Simulation summary

| Crystal | Space group | System | Functional | Remark | Result |
|---|---|---|---|---|---|
| m-phase HfO₂(001) on an amorphous SiO₂ layer | - | Hf atom (bonded to 8 O at 2.02 to 2.52 Å; 2.3 Å from the defect's centre; 1.1 Å into the monoclinic HfO2 from the interface) at an O vacancy (charge +2; 1.8 Å into the monoclinic HfO2 from the interface) in a stack | HSE06 ΔSCF | atoms' shifts narrowly missed their lab check; one small model of the interface; atoms move off their sites; the frozen core made Hf's shifts 21% too large in test molecules | Hf 4f chemical shift relative to the same atom in the absence of the defect 1.34 eV |
| monoclinic hafnium oxide | P2₁/c, no. 14 | In replacing Hf, charge -1, atom: Hf with 7 O at 1.99 to 2.27 Å, 3.9 Å from the defect | PBEsol ΔSCF on r2SCAN geometries | such values missed their lab check, which had only other elements; the frozen core may make Hf's shifts 10 to 20% too large | Hf 4f binding energy shift with respect to the pristine bulk -0.29 eV |
| ordered Hf₀.₅Zr₀.₅O₂ | Pc, no. 7 | vacant O site complexed with F replacing O, polar orthorhombic phase, Hf and Zr in alternate (001) planes, charge +1, on the O site with 2 Hf at 2.12 to 2.24 Å and 2 Zr at 2.15 to 2.26 Å and the O site with 2 Hf at 2.04 to 2.13 Å and 1 Zr at 2.17 Å, atom: Hf with 5 O at 2.09 to 2.15 Å and 1 F at 2.15 Å, 2.0 Å from the defect | r2SCAN ΔSCF | such values missed their lab check, which had only other elements; the frozen core may make Hf's shifts 10 to 20% too large | Hf 4f binding energy shift with respect to the pristine bulk -0.09 eV; initial-state Hf 4f binding-energy shift with respect to the pristine crystal 0.30 eV; screening contribution to the Hf 4f binding-energy shift with respect to the pristine crystal -0.39 eV |